Computed values

r2SCAN+rVV10 predicts that Na<sub>2</sub>PuGeTe<sub>4</sub> (space group P2/m) has a m<sub>e</sub>* (4° from c*) of 6.2 m0, an electron mass 4° off the a-axis of 8.8 m0 and an electron m* (∥ b) of 9.1 m0.